Within r2SCAN meta-GGA, the carbon–hydrogen complex (C_O–H_i) in polar orthorhombic hafnium oxide [#29] (charge -3, at a 4-fold site of O, C1 symmetry, atom: the defect's H, with 3 Hf and 5 O as neighbours) is found to have an ωE (stiffest axis, all other atoms clamped) of 1506 cm^-1, a second-highest vibrational wavenumber from the single-atom partial Hessian (all other atoms frozen) of 1262 cm^-1 and a single-atom vibrational frequency in the softest direction with all other atoms frozen of 1040 cm^-1.
N on Si's site next to interstitial Ni in diamond cubic Si [Fd-3m] (charge +1, Cs symmetry, atom: the defect's N, with 3 Si and 1 Ni as neighbours) was studied in r2SCAN meta-GGA (remark: the structure may be metastable in r2SCAN; further local modes may be missing), where its ωE (stiffest axis, all other atoms clamped) equals 586 cm^-1, its second-highest vibrational wavenumber from the single-atom partial Hessian (all other atoms frozen) equals 427 cm^-1 and its single-atom vibrational frequency in the softest direction with all other atoms frozen equals 392 cm^-1.
The vacancy–hydrogen complex (Vac_Zn–H_i) in zinc oxide (ZnO) (charge -1, Cs symmetry, atom: the defect's H, with 1 O as neighbours) was studied in r2SCAN meta-GGA (remark: further local modes may be missing), where its ωE (stiffest axis, all other atoms clamped) equals 3377 cm^-1, its second-highest vibrational wavenumber from the single-atom partial Hessian (all other atoms frozen) equals 847 cm^-1 and its single-atom vibrational frequency in the softest direction with all other atoms frozen equals 843 cm^-1.
Within r2SCAN meta-GGA, the hydrogen–hydrogen complex (H_i–H_i) in monoclinic zirconia [#14] (charge 0, C1 symmetry, atom: the other of the defect's two H, with 1 H and 2 Zr as neighbours) is found to have an ωE (stiffest axis, all other atoms clamped) of 3049 cm^-1, a second-highest vibrational wavenumber from the single-atom partial Hessian (all other atoms frozen) of 1201 cm^-1 and a single-atom vibrational frequency in the softest direction with all other atoms frozen of 617 cm^-1.
Within r2SCAN meta-GGA, the phosphorus–hydrogen complex (P_Ge–H_i) in zinc-blende Si0.5Ge0.5 (an ordered alloy, charge 0, C3v symmetry, atom: the defect's H, with 1 Si as neighbours) is found to have an ωE (stiffest axis, all other atoms clamped) of 1831 cm^-1, a second-highest vibrational wavenumber from the single-atom partial Hessian (all other atoms frozen) of 817 cm^-1 and a single-atom vibrational frequency in the softest direction with all other atoms frozen of 811 cm^-1.
The gallium–hydrogen complex (Ga_Si–H_i) in quartz (silica) [#154] (charge 0, C1 symmetry, atom: the defect's H, with 1 O as neighbours) was studied in r2SCAN meta-GGA, where its ωE (stiffest axis, all other atoms clamped) equals 3420 cm^-1, its second-highest vibrational wavenumber from the single-atom partial Hessian (all other atoms frozen) equals 1117 cm^-1 and its single-atom vibrational frequency in the softest direction with all other atoms frozen equals 524 cm^-1.
Within r2SCAN meta-GGA, the vacancy–hydrogen complex (Vac_O–H_i) in tetragonal hafnium silicate (HfSiO4) [#141] (charge -1, C1 symmetry, atom: the defect's H, with 2 Hf, 3 O and 1 Si as neighbours) is found to have an ωE (stiffest axis, all other atoms clamped) of 1514 cm^-1, a second-highest vibrational wavenumber from the single-atom partial Hessian (all other atoms frozen) of 1118 cm^-1 and a single-atom vibrational frequency in the softest direction with all other atoms frozen of 970 cm^-1.
The nitrogen–hydrogen complex (N_Te–H_i) in zinc telluride (ZnTe) (charge 0, C3v symmetry, atom: the defect's N, with 1 H and 3 Zn as neighbours) was studied in r2SCAN meta-GGA, where its ωE (stiffest axis, all other atoms clamped) equals 915 cm^-1, its second-highest vibrational wavenumber from the single-atom partial Hessian (all other atoms frozen) equals 508 cm^-1 and its single-atom vibrational frequency in the softest direction with all other atoms frozen equals 507 cm^-1.
Within r2SCAN meta-GGA, the aluminum–oxygen complex (Al_Si–O_C) in 4H-silicon carbide (4H polytype, charge -1, C1 symmetry, atom: the defect's O, with 2 Si and 1 Al as neighbours) (remark: the structure may be metastable in r2SCAN) is found to have an ωE (stiffest axis, all other atoms clamped) of 650 cm^-1, a second-highest vibrational wavenumber from the single-atom partial Hessian (all other atoms frozen) of 534 cm^-1 and a single-atom vibrational frequency in the softest direction with all other atoms frozen of 353 cm^-1.
Within r2SCAN meta-GGA, the fluorine–fluorine complex (F_N–F_N) in gallium nitride (GaN) (charge +2, C1 symmetry, atom: the defect's F with the shorter distance to its nearest Ga, with 3 Ga, 1 N and 1 F as neighbours) is found to have an ωE (stiffest axis, all other atoms clamped) of 372 cm^-1, a second-highest vibrational wavenumber from the single-atom partial Hessian (all other atoms frozen) of 286 cm^-1 and a single-atom vibrational frequency in the softest direction with all other atoms frozen of 218 cm^-1.
Within PBEsol at r2SCAN's lattice, the carbon–oxygen complex (C_N–O_i) in beta-silicon nitride [#176] (charge 0, Cs symmetry, atom: the defect's C, with 1 O and 3 Si as neighbours) is found to have an ωE (stiffest axis, all other atoms clamped) of 864 cm^-1.
Within PBEsol at r2SCAN's lattice, a fluorine substitutional on oxygen in monoclinic IGZO (InGaZnO4) [#10] (Ga and Zn ordered in rows, charge +1, Cs symmetry, atom: the defect's F, with 1 Zn and 3 In as neighbours) is found to have an ωE (stiffest axis, all other atoms clamped) of 331 cm^-1.